tetragonal Ti₄NbVSi₄ (P4/m) by GGA-PBEsol => bulk elastic modulus 168 GPa
GdSc4 (I4/mmm) by GGA-PBEsol (remark: not the ground state; without LO-TO splitting) => maximum zone-center phonon frequency (no LO-TO splitting) 199 1/cm
cubic Ti₃Ag (Pm3̄n) by PET-MAD-S 1.6 (machine-learned potential) => ΔE_f 0.0 eV/atom
tetragonal Ca₄BiSe₂I (I4/mmm) by GGA-PBEsol => polycrystalline shear modulus in the Voigt-Reuss-Hill approximation 25.33 GPa, isotropic Young's modulus in the Voigt–Reuss–Hill (VRH) scheme 62.68 GPa, stiffness matrix element C11 96.22 GPa, stiffness matrix element C12 13.92 GPa, stiffness matrix element C13 13.68 GPa
tetragonal ordered RbLiTe₀.₇₅Se₀.₂₅ (I4mm) by r²SCAN => ΔE_f -1.3 eV/atom
K2PbCl6 (P-3m1) by GGA-PBEsol (remark: doubtful) => hole conductivity effective mass (directional harmonic mean) 1.586 m_e
tetragonal Ti₄NbCu₃ (P4/mmm) by LDA => computed band gap E_g 0.0 eV
tetragonal Sr₂CaZn (P4mm) by SevenNet-0 (machine-learned potential) => bulk elastic modulus 18 GPa
Ag2FeInO4 (C2/m) by HISS => mean atomic volume 13 A^3/atom
orthorhombic Pt₃Au₆Zn₂Hg (Cmm2) by r2SCAN+D3(BJ) => computed band gap E_g 0.0 eV
orthorhombic Pt₃PdSi₂ (C222) by LDA (remark: doubtful: it includes the strain energy of another functional's geometry) => ΔE_f -0.7 eV/atom
trigonal Sr₂SH₂ (P3̄m1) by GGA-PBEsol => ΔE_f -1.2 eV/atom
rhombohedral CoCu₃ (R3̄m) by PET-OMat-S (machine-learned potential) => ΔE_f 0.1 eV/atom
tetragonal TaCr₇ (I4/mmm) by GGA-PBEsol => lowest q = 0 optical phonon frequency ν_opt (minus sign if imaginary) 148.4 1/cm
Rb2InScS4 (P2/m), on the lattice of Rb2YScS4 by GGA-PBEsol => low-frequency dielectric constant 16
rhombohedral Sc₂AsPO₆ (R3m) by SevenNet-0 (machine-learned potential) => polycrystalline shear modulus in the Voigt-Reuss-Hill approximation 24.04 GPa, isotropic Young's modulus in the Voigt–Reuss–Hill (VRH) scheme 64.42 GPa, stiffness matrix element C11 135.2 GPa, stiffness matrix element C12 75.83 GPa, stiffness matrix element C13 39.43 GPa, stiffness matrix element C33 72.80 GPa
triclinic Ag₄C₂S₅O (P1) by HSEsol (remark: doubtful: the cell and its end members may not have kept one structure) => mixing enthalpy with respect to P21/m Ag₂CO₃ and P21/m Ag₂CS₃ -11.23 meV/atom
rhombohedral Ga₃B₂P₃Sb₂ (R3m), +1% equibiaxial strain in (0001) by r²SCAN => DOS within ~0.2 eV of E_F 0.095 states/eV per atom, E(ε) − E(0) 2.101 meV/atom, mean biaxial stress (tension positive) 1.741 GPa
orthorhombic CaAuCuSi₂ (F222) by r²SCAN => computed band gap E_g 0.0 eV
Cd6Ga2N (Fm-3m), on the lattice of Mg6Ga2N by r2SCAN-L => DOS within ~0.2 eV of E_F 0.333 states/eV per atom
NbRuMo (P3m1) by SevenNet-l3i5 (machine-learned potential) (remark: without LO-TO splitting) => maximum zone-center phonon frequency (no LO-TO splitting) 160 1/cm
β-SrBr₂ (Fm3̄m) by PET-OMAD-S (machine-learned potential) (remark: without LO-TO splitting) => maximum zone-center phonon frequency (no LO-TO splitting) 110 1/cm
trigonal Ca₂SnSe₃ (P3̄m1), lattice fixed to that of Ca₂SnS₃ by M11 => computed E_g^dir 5.767 eV
monoclinic Au₅Sn (C2) by r²SCAN => ΔE_f 0.0 eV/atom; vs experiment: Au5Sn (ζ′, hcp, R32): formation enthalpy -34.8 kJ/mol
BaPdGeSi2 (I4mm) by GGA-PBEsol => ΔE_f -0.6 eV/atom
orthorhombic ordered Hg₀.₇₅Mg₀.₂₅S₀.₅Se₀.₅ (Cmm2) by GGA-PBEsol => mean atomic volume 26 A^3/atom
tetragonal Zr₂GaSb₃ (P4̄m2) by BLYP => mean atomic volume 25 A^3/atom
Co4N (Pm-3m), +2% uniaxial strain along [111] by PET-OMat-S (machine-learned potential) => mean atomic volume 10 A^3/atom
Au2AgIn (I4/mmm) by LDA => DOS within ~0.2 eV of E_F 0.314 states/eV per atom, avg. Fermi velocity v_F 11.97 10⁵ m/s
zinc blende MgSe (F4̄3m), +2.4% (111) biaxial strain, out-of-plane dimension fixed by DD-r2SCANH => computed band gap E_g 4.3 eV; vs experiment: unstrained MgSe (zinc blende, F-43m): band gap 4.05 eV (300 K)
rhombohedral La₂Ru₃Fe (R3̄m) by SevenNet-l3i5 (machine-learned potential) => ΔE_f -0.1 eV/atom
Li2HfO3 (Cmmm) by r²SCAN => lowest q = 0 optical phonon frequency ν_opt (minus sign if imaginary) 216.7 1/cm